{"compound": "Ir3FeLa2P4", "space_group": "P-4m2", "system": "Mn_Fe, site fraction 1/4", "method": "GGA-PBEsol", "remark": "doubtful", "density of states within about 0.4 eV of the Fermi level [states/eV per atom]": 0.528, "spin polarisation near the Fermi level [%]": -1.25, "net spin moment of the cell [μB]": 0.857, "largest spin moment on one atom [μB]": 1.898}
{"compound": "Cs2GeF2Cl4", "space_group": "I4/mmm", "system": "(100) surface, 10.5 Å film", "method": "r²SCAN", "ionization energy [eV]": 6.9}
{"compound": "NbW2TiO8", "space_group": "Cmm2", "system": "(010) surface plane, 3.4 Å thick film", "method": "LDA", "density of states within about 0.2 eV of the Fermi level [states/eV per atom]": 0.624}
{"compound": "ReW3S7Se", "space_group": "P3m1", "system": "F_S (site 7 of 7), site fraction 1/21", "method": "r2SCAN+D3(BJ)", "substitution energy [eV]": 0.1}
{"compound": "Ti4C2SbP", "space_group": "P-6m2", "system": "Sn_Sb, site fraction 1/4", "method": "vdW-DF3-opt1", "density of states within about 0.4 eV of the Fermi level [states/eV per atom]": 0.470}
{"compound": "Sr2In3Bi2", "space_group": "C2/m", "system": "(100) surface, 5.6 Å film", "method": "LDA", "remark": "doubtful: it includes the strain energy of another functional's geometry", "surface energy [J/m2]": 0.6}
{"compound": "SrCaMgPBi", "space_group": "Cmc21", "method": "GGA-PBEsol", "calculated band gap [eV]": 0.6}
{"compound": "Ca2LiNSe", "space_group": "P4/mmm", "system": "Li_Ca[0], 40-site supercell", "method": "GGA-PBEsol", "remark": "doubtful", "net spin moment of the cell [μB]": 0.328, "largest spin moment on one atom [μB]": 0.064}
{"compound": "SnPd2La2", "space_group": "P4/mbm", "system": "(100) surface plane, 11.7 Å thick film", "method": "r²SCAN", "density of states within about 0.2 eV of the Fermi level [states/eV per atom]": 0.526}
{"compound": "Zr2VCo3", "space_group": "P63/mmc", "method": "HSEsol", "calculated band gap [eV]": 0.0}
{"compound": "Pt6Mg2B", "space_group": "P4/mmm", "system": "Pt_i[0], 36-atom supercell, referenced to the pure elements", "method": "GGA-PBEsol", "defect formation energy [eV]": 2.4}
{"compound": "ordered Li2RhAl0.25Ga0.75", "space_group": "P-43m", "method": "WC", "density of states within about 0.4 eV of the Fermi level [states/eV per atom]": 0.307}